Q: What does RPBE ΔSCF on r2SCAN+rVV10 geometries give for a surface Co atom (bonded to 9 Co, and to Cl of the adsorbate; 0.1 Å above the adsorbate-free surface's top heavy atom; one of 5 alike) beside the adsorbed product of the step MoO2Cl* → MoO2* + Cl* (earlier: MoO2Cl2 dissociates at its bond to Cl) on pristine cobalt (0001) substrate (θ = 1.19 nm⁻²) (remark: its lab check passed, but had no case like this; the product may have lower forms; about the mean of a spin-split line)?
A: The XPS chemical shift of Co 2p3/2 from the substrate component is -0.18 eV.

Task: estimate the r2SCAN ΔSCF on r2SCAN+rVV10 geometries result for a surface Co atom (bonded to 7 Si, and to B of the adsorbate; 0.6 Å below the adsorbate-free surface's top heavy atom) beside intact adsorbed BCl3 on adsorbate-free CoSi2(111) cut to expose an intact Si-Co-Si sandwich layer (θ = 0.91 nm⁻²) (remark: its lab check passed, but had no case like this; at best metastable, as a reacted form is lower).
Answer: XPS chemical shift of Co 2p3/2 from the substrate component 0.39 eV, initial-state component of the Co 2p3/2 binding energy shift with respect to the substrate line 0.34 eV and relaxation contribution to the Co 2p3/2 chemical shift with respect to the substrate peak 0.05 eV